Task: estimate the DFT (r2SCAN) result for Li3Be3SiAs2 (P-6m2).
Answer: formation energy -0.3 eV/atom